First-principles data

crystal  case  functional  remark  XPS chemical shift of Ti 2p3/2 from the substrate component [eV]
O/TiN(111) (1 ML in bulk-continuation N sites, 1/3 of the O present as OH)  surface Ti atom (bonded to 3 O, and to 2 F of the adsorbate; 1.0 Å above the adsorbate-free surface's top heavy atom) beside reacted F2 (split into 2 × F (on Ti)), areal coverage of 1.08 per square nanometer  PBEsol ΔSCF on r²SCAN+rVV10 geometries  its lab check passed, but had no case like this; an idealized termination; other products may be lower  1.56
bare (001) surface of C54-TiSi2  surface Ti atom (bonded to 8 Si, and to F of the adsorbate; level with the adsorbate-free surface's top heavy atom; one of 3 alike) beside intact adsorbed hexafluorobutadiene, areal coverage of 0.64 per square nanometer  PBEsol ΔSCF on r²SCAN+rVV10 geometries  its lab check passed, but had no case like this; the thin slab distorts; the surface is metastable, as it has a lower form; at best metastable, as a reacted form is lower  0.51